Task: estimate the HISS result for As on Si's site next to a vacancy of O in α-quartz SiO2 (P3221) (net spin 1 μB at charge 0 and 0 μB at charge -1) (remark: such barriers missed their lab check, and real ones can be far lower).
Answer: E$_{b}$,n (classical, CC diagram, q = 0 before capture) 0.21 eV and electron capture barrier from Marcus theory (initial charge state 0) 0.16 eV

Task: estimate the LAK on r2SCAN geometries result for a Ga atom (neighbours O at 1.85, 1.87 and 1.89 Å; H at 1.54 Å; nearest metal Ga at 3.02 Å; 1.54 Å from the defect) at interstitial H (charge -1; as H on metal; nearest metals Ga at 1.5 Å, Ga at 1.8 Å, Ga at 3.0 Å, Ga at 3.1 Å and Ga at 3.2 Å) in amorphous gallium-zinc oxide (5:1 Ga:Zn) (remark: such values missed their lab check; a learned potential made the glass; usually not the lowest form at this charge).
Answer: C_Q(⁷¹Ga) -16.2 MHz and asymmetry parameter of the nuclear quadrupole interaction 0.31

Q: What does r2SCAN-D4//ωB97X-D3(BJ) give for gaseous InCl2(NiPr2) (name: dichloro(diisopropylamido)indium) (remark: not checked against measurements)?
A: The vertical ionization potential is 7.94 eV, the ionization energy (adiabatic) is 7.34 eV, the electron affinity (vertical) is 0.34 eV, the EA (adiabatic) is 1.87 eV and the vertical electron detachment energy of the anion is 2.57 eV.

Q: What does GGA-PBEsol give for LuTe3 (Cmcm) (r2SCAN structure, axes a < c < b) (remark: without dispersion, so weakly bound layers or chains may lie too far apart)?
A: The ballistic conductance per unit area across the (111) plane is 0.424 ×10¹⁵ S/m².

Q: What does optB88-vdW//rev-vdW-DF2 give for the reaction CHNHC* → CHNC* + H* on Ru(10-11) (remark: the same calculation in rev-vdW-DF2 missed its lab check)?
A: The transition-state energy relative to the adsorbed reactant is 1.13 eV.

Q: What does r²SCAN give for (110) cleavage of AlIr (Pm$\bar{3}$m) (interlayer spacing 2.12 Å at the cut, mixed Ir/Al termination on both faces)?
A: The broken-bond density is 63.2 per nm² and the constrained (uniaxial-strain) modulus M normal to the plane is 428 GPa.

Task: estimate the transition-state theory on HSE06-D3(BJ)//r2SCAN+rVV10 result for the reaction C7H5O2* + H* → PhCOOH at a full inhibitor layer of benzoic acid (bound by PhCOOH + NH2* → C7H5O2* + NH3; 4.3 per nm²) on amorphous Si3N4 with 4.3 NH2 and 4.3 NH per nm² (1.16 nm² cell) (remark: r2SCAN+rVV10 missed its lab check on layers' densities and losses; its edge-sharing tetrahedra may be unusually reactive; one patch of a glass that a learned potential made; other bonds change too; the loss may only thin the layer; the saddle may be that of another motion; the slab has a lower form).
Answer: log₁₀ of the net reaction rate per surface site (s⁻¹) at 150 °C, side reactions ignored -21.4, log₁₀ of the net reaction rate per surface site (s⁻¹) at 250 °C, side reactions ignored -13.6, log₁₀ of the net reaction rate per surface site (s⁻¹) at 350 °C, side reactions ignored -8.4 and log₁₀ of the net reaction rate per surface site (s⁻¹) at 450 °C, side reactions ignored -4.7

Q: What does RPBE//rev-vdW-DF2 give for H adatom on Rh(111) precovered with 15.9 Si atoms per nm² (1.57 nm² of surface per periodic cell) (remark: the same calculation in rev-vdW-DF2 missed its lab check on clean surfaces; the clean surface's cell may differ in width)?
A: The change in adsorbate binding energy from the clean surface (positive = weakened, negative = strengthened) is 0.46 eV.

Q: What does HSE give for Cl on C's site in 4H-SiC (P63mc) (4H polytype, charge 0, spin 1/2, on the hexagonal site of C, about Cs symmetry, nucleus: C with 4 Si at 1.88 to 1.89 Å, 4.38 Å from the atom with the most spin)?
A: The isotropic ¹³C hyperfine coupling constant is 22.0 MHz, the anisotropic ¹³C HFC A$_{aniso}$ (A∥ = A$_{iso}$ + 2A_aniso) is 1.57 MHz, the Voronoi atomic spin population ρ is 0.017 electrons, the local s-channel spin population (PAW-sphere projection) is 0.003 electrons and the N$_{p}$↑ − N$_{p}$↓ in the atom's PAW sphere is 0.008 electrons.

Task: estimate the CCSD(T)//ωB97X-D3(BJ) result for gaseous InCl(OEt) (name: chloro(ethoxo)indium) (remark: not checked against measurements; the ion is at best metastable).
Answer: ionization energy (adiabatic) 7.54 eV

Task: estimate the ωB97X-D3(BJ) result for the gas-phase complex formed between WCl$_{5}$ and SiH$_{3}$NHSiH$_{3}$ before they react to yield W(N(SiH$_{3}$)$_{2}$)Cl$_{4}$ and HCl (doublet; second reactant: a molecular model of an imide bridge; surface modeled: silicon nitride).
Answer: molar entropy at 298 K and 1 bar referenced to the isolated reactants -197.1 J/(mol K), sum of Hirshfeld atomic charges Σq over the fragment from reactant 1 -0.12 e and net spin population on the first reactant fragment 0.97

Q: What does r2SCAN+rVV10 give for Al(NMe2)3 adsorbed on Si(100)-(2×1), with one Cl on each dimer atom (adsorbed without dissociation, 0.85/nm²) (remark: the gap nearly closes, so it's sensitive to the cell and method; at best metastable, as a reacted form is lower in r2SCAN+rVV10)?
A: The shortest nonbonded distance from Al of the adsorbed species to Cl of the substrate surface is 3.56 angstrom.

Task: estimate the ωB97M-V/C-PCM//B3LYP-D4 result for the aqueous cleavage of the Ge-N bond of Ge(OH)3-NHGeH3 (a cluster model of germanium oxynitride) by F⁻ (associative pathway, 3 additional explicit waters, etchant concentration 1 mol/L) (remark: this method missed its lab check).
Answer: Gibbs free energy of the reactant complex relative to the separated reactants at 25 °C 18.9 kJ mol⁻¹, ΔG‡(TS1) vs. separated reactants (Ge–F formation, 25 °C) 27.9 kJ mol⁻¹, Gibbs free energy of the first intermediate (adduct) relative to the separated reactants at 25 °C 10.5 kJ mol⁻¹, TS2 free energy referenced to the free reactants (H-transfer step, T = 25 °C) 39.6 kJ mol⁻¹, relative free energy at 25 °C of the adduct formed as the second intermediate, with the sum of the isolated reactants set to zero 41.0 kJ mol⁻¹ and relative free energy ΔG of the adduct INT3 at 25 °C with the separated reactants as reference 36.5 kJ mol⁻¹

Task: estimate the HSE06-D3(BJ)//r2SCAN+rVV10 result for the reaction MoCl4* + H2 → MoHCl3* + HCl on wurtzite CoO(0001) with 5.7 bridging OH per nm² (a model of cobalt's native oxide), carrying the product of MoCl5 → MoCl4* + Cl* (cell footprint 1.40 nm²) (remark: not checked against measurements; other bonds change too; the precursor's own reaction is doubtful).
Answer: ΔE, separated reactants → adsorbed products -0.32 eV, reaction energy to the fully separated products, referenced to the separated reactants 0.68 eV and product desorption energy 1.00 eV

Q: What does PBEsol (partly with r2SCAN force constants) + T-matrix and Boltzmann transport give for a substitutional Ta impurity at the Zn site (TaZn) in GaInZnO$_{4}$ (R3m) (ordered host, defect charge +3, defect density 1E20/cm³, carrier scattering of phonons omitted, direction-averaged) (remark: the same calculation in r2SCAN missed its lab check on dopants that give free carriers; the defect's scattering is probably a little low; the real, disordered material conducts heat much less well; probably a little high, from the phonon mesh)?
A: The suppression of the phonon thermal conductivity at room temperature is 32 % and the additional thermal resistivity at room temperature is 20 m K/kW.

Q: What does transition-state theory on r2SCAN+rVV10 (no better than guessing on published processes) give for the initial uptake of bis(ethylbenzene)molybdenum after the inhibitor butanal (100 Pa; a layer with a one-molecule gap in each cell wherever it stays) on bare Mo(110) vs. a-SiO$_{2}$ (4.1 OH/nm²) (at 10 Pa precursor) (remark: this method missed its lab check on sticking probabilities; first steps on ideal surfaces, not a film's selectivity; one patch of a glass that a learned potential made; the limits are for a further step that takes 1 s or no time; the slab has a lower form; this approach missed its lab check on selectivity; uptake on Mo(110) may be too high; uptake on SiO2 is rough)?
A: The lower bound on log10 of the ratio of uptake rates, Mo(110) to SiO$_{2}$, at 150 °C is -12.1, the lower bound on log10 of the ratio of uptake rates, Mo(110) to SiO$_{2}$, at 250 °C is -9.9, the lower bound on log10 of the ratio of uptake rates, Mo(110) to SiO$_{2}$, at 350 °C is -8.3, the log10(uptake rate on Mo(110) / uptake rate on SiO$_{2}$) at 150 °C, upper limit is -10.6, the log10(uptake rate on Mo(110) / uptake rate on SiO$_{2}$) at 250 °C, upper limit is -6.0 and the log10(uptake rate on Mo(110) / uptake rate on SiO$_{2}$) at 350 °C, upper limit is -2.9.

Task: estimate the B2GP-PLYP-D3(BJ)//ωB97X-D3(BJ) result for the polar dissociation of an isolated GaF(NH$_{2}$) molecule to GaF⁺ and NH$_{2}$⁻ by electron impact (remark: not checked against measurements).
Answer: thermodynamic threshold energy at 0 K 11.09 eV

Q: What does B2GP-PLYP-D3(BJ)//ωB97X-D3(BJ) give for the gas-phase dissociative ionization e⁻ + BMeCl → BCl⁺ + CH3 + 2 e⁻ (remark: not checked against measurements)?
A: The thermodynamic threshold energy at 0 K is 12.56 eV.

Task: estimate the optB88-vdW//rev-vdW-DF2 result for the cyclic adsorbate cyclo[C(C)CHCHCHCH] on an Ir(211) slab (remark: the same calculation in rev-vdW-DF2 missed its lab check).
Answer: energy of formation from CH$_{4}$(g) and H$_{2}$(g) 5.19 eV

Task: estimate the ωB97M-V/SMD//B3LYP-D4 result for aqueous-phase Si–F bond breaking induced by the OH⁻ ion in Si(SiH$_{3}$)$_{3}$–F (model cluster for halogen-etched silicon) (associative pathway, 4 additional explicit waters, etchant concentration 1 mol/L) (remark: this method missed its lab check).
Answer: gas-phase electronic component of the free-energy barrier at 25 °C 36.5 kJ mol⁻¹, implicit solvation contribution to the free energy barrier at 25 °C -15.8 kJ mol⁻¹, ΔZPVE term in ΔG‡ (25 °C) -1.3 kJ mol⁻¹, thermal enthalpy contribution to ΔG‡ at 25 °C -1.8 kJ mol⁻¹ and entropic barrier −TΔS‡ at 25 °C 1.9 kJ mol⁻¹

Task: estimate the ωB97M-V//ωB97X-D3(BJ) result for the gas-phase dissociation InMe2(SMe)⁻ → InMe2⁻ + SMe (remark: not checked against measurements).
Answer: D(0 K) 2.45 eV

Q: What does ωB97M-V/SMD//B3LYP-D4 give for transition state 2 of the aqueous-phase Si(OSiH$_{3}$)$_{3}$-OH + H$_{2}$SO$_{4}$ reaction (Si–O scission, cluster model of SiO$_{2}$) (3 further explicit waters, etchant at 1 mol/L, its parts already together, associative path; at this point: Si-O breaks and H transfer)?
A: The WBI(Si–O_leaving) is 0.24, the IAO partial charge of the central Si is 1.88 e and the IAO charge on the leaving O is -0.72 e.

Task: estimate the r2SCAN on r2SCAN+rVV10 geometries result for the reaction Hf-O + HBr → Hf-Br + H-O of one molecule with one Hf-O bond in a-HfO$_{2}$ (for a single typical 2.21 Å bond, target Hf 6-fold coordinated by O, leaving O 4-fold by Hf at 92°, 97° and 121° to the bond) (remark: the same calculation in r2SCAN+rVV10 missed its lab check on reaction energies; a learned potential made the glass; other bonds change too; the search is unsure in glasses with a metal; the molecule falls apart with no barrier; includes a lasting rearrangement of the glass).
Answer: E(product) − E(empty glass) − E(free molecule) 1.97 eV

Task: estimate the scalar-relativistic MP2 result for a two-atom system of uncharged B and Ne in free space (state: lowest found, energy reference: free atoms) (remark: not checked against measurements).
Answer: interatomic potential energy U(r) at r = 0.25 Å 793.5 eV, interatomic potential energy U(r) at r = 0.3 Å 556.2 eV, interatomic potential energy U(r) at r = 0.4 Å 301.8 eV, interatomic potential energy U(r) at r = 0.45 Å 221.0 eV, interatomic potential energy U(r) at r = 0.5 Å 161.8 eV and interatomic potential energy U(r) at r = 0.6 Å 87.54 eV